- amorphous Al2O3 with 7.2 OH per nm², full inhibitor layer of 1-hexyne (bound by BuCCH + H* → C6H11*), 1.11 nm² cell, 3.6 molecules per nm²: r2SCAN+rVV10 (remark: one patch of a glass that a learned potential made; sensitive to the site; the slab has a lower form; this layer may not form) average carbon–oxygen distance for the bonds that attach the adsorbate to the surface 1.36 angstrom, mean Bader charge summed over the atoms of a molecule's largest adsorbed fragment 0.59 e, Δμz of the cell relative to the uninhibited surface, with z along the outward normal and positive meaning positive end outward -0.07 e Å
- β-Si3N4(0001) with 6.0 × 10¹⁴ cm⁻² OH and 6.0 × 10¹⁴ cm⁻² NH, full inhibitor layer of butanal (bound by butanal + H* → C4H9O*), surface cell area 1.50 nm², 6.0 molecules nm⁻²: r2SCAN+rVV10 (remark: the slab has a lower form; this layer may not form) average carbon–oxygen distance for the bonds that attach the adsorbate to the surface 1.44 angstrom, mean Bader charge summed over the atoms of a molecule's largest adsorbed fragment 0.57 e, Δμz of the cell relative to the uninhibited surface, with z along the outward normal and positive meaning positive end outward 1.14 e Å
- hydroxylated m-ZrO2(-111) with 4.5 × 10¹⁴ bridging OH/cm², full inhibitor layer of butanal (bound by butanal + H* → C4H9O*), surface cell area 1.33 nm², 3.0 molecules nm⁻²: r2SCAN+rVV10 average carbon–oxygen distance for the bonds that attach the adsorbate to the surface 1.37 angstrom, average oxygen–zirconium distance for the bonds that attach the adsorbate to the surface 2.34 angstrom, average carbon–zirconium distance for the bonds that attach the adsorbate to the surface 2.83 angstrom, mean Bader charge summed over the atoms of a molecule's largest adsorbed fragment 0.57 e, Δμz of the cell relative to the uninhibited surface, with z along the outward normal and positive meaning positive end outward 0.45 e Å
- amorphous HfO2 with 6.7 OH per nm², full inhibitor layer of iodoethane (bound by EtI → C2H5* + I*), 1.19 nm² cell, 1.7 molecules per nm²: r2SCAN+rVV10 (remark: one patch of a glass that a learned potential made) average carbon–oxygen distance for the bonds that attach the adsorbate to the surface 1.45 angstrom, mean Bader charge summed over the atoms of a molecule's largest adsorbed fragment 0.57 e, Δμz of the cell relative to the uninhibited surface, with z along the outward normal and positive meaning positive end outward -0.55 e Å
- native oxide of tungsten, modeled as amorphous WO3 with 4.1 OH per nm², full inhibitor layer of 3-hexyne (bound by hexyne + H* → C6H11*), surface cell area 1.46 nm², 2.7 molecules nm⁻²: r2SCAN+rVV10 (remark: one patch of a glass that a learned potential made) average carbon–oxygen distance for the bonds that attach the adsorbate to the surface 1.37 angstrom, mean Bader charge summed over the atoms of a molecule's largest adsorbed fragment 0.73 e, Δμz of the cell relative to the uninhibited surface, with z along the outward normal and positive meaning positive end outward 0.98 e Å
- a-TiO2 with an OH site density of 4.1 sites/nm², inhibitor layer of 3-hexyne (bound by hexyne + H* → C6H11*), surface cell area 1.46 nm², 0.7 molecules nm⁻²: r2SCAN+rVV10 (remark: one patch of a glass that a learned potential made; sensitive to the site) average carbon–oxygen distance for the bonds that attach the adsorbate to the surface 1.36 angstrom, mean Bader charge summed over the atoms of a molecule's largest adsorbed fragment 0.69 e, Δμz of the cell relative to the uninhibited surface, with z along the outward normal and positive meaning positive end outward 0.12 e Å